Task: estimate the DFT-r2SCAN result for an O atom (bonded to 2 Ga and 1 Zn; 3.89 Å from the defect) at interstitial H (charge +1; as a hydroxyl; nearest metals Zn at 2.3 Å, Ga at 2.4 Å, Zn at 2.9 Å, Zn at 3.0 Å and In at 3.0 Å) in a-In–Ga–Zn–O with cation ratio In:Ga:Zn = 2:1:1 (remark: not checked against measurements; a learned potential made the glass; the structure isn't a minimum in HSE06; without the cell's charged background, about 0.2 eV higher per unit of positive charge; with the core hole its sign may differ).
Answer: initial-state ΔBE(O 1s) vs. the O mean in the defect-free film 0.61 eV and O 1s binding energy shift without final-state effects, relative to the same atom in the absence of the defect 0.23 eV

Task: estimate the r2SCAN+rVV10//rev-vdW-DF2 result for the CH2CH2CHC adsorbate on Ru(0001) (remark: the same calculation in rev-vdW-DF2 missed its lab check).
Answer: formation energy ΔEf with respect to gaseous CH4 and H2 2.98 eV

Task: estimate the a collision-limit estimate on ωB97M-V//PBE0-D3(BJ) result for the gas-phase reaction InH2F → InH2 + F (remark: not checked against measurements).
Answer: upper-bound log10 k(p→∞) at 200 °C, with k in s⁻¹ -38.3, upper-bound log10 k(p→∞) at 300 °C, with k in s⁻¹ -28.8 and upper-bound log10 k(p→∞) at 400 °C, with k in s⁻¹ -22.0

Task: estimate the harmonic transition-state theory on r2SCAN+rVV10//rev-vdW-DF2 result for NH3* dissociation to NH2* + H* at the (111) surface of iridium (remark: the same calculation in rev-vdW-DF2 missed its lab check on barriers).
Answer: log₁₀ of the forward rate constant kf (s⁻¹) at 200 °C -0.3, log₁₀ of the forward rate constant kf (s⁻¹) at 300 °C 2.0, log₁₀ of the forward rate constant kf (s⁻¹) at 400 °C 3.6, log10 of the backward rate constant in site⁻¹ s⁻¹ at 300 °C and unit coverages 4.0 and log10 of the probability of reaction per surface impingement from the gas at 300 °C -1.5